DFT results

At the r2SCAN meta-GGA level, TiN (space group Fm-3m) (in tension along [110], other stresses relaxed) (remark: past the first instability in r2SCAN) shows a d_min(Ti–N) at peak stress (neighbor pairs of the unstrained lattice) of 1.98 Å and a d_max(Ti–N) at peak stress over pairs that are neighbors at zero strain of 2.47 Å.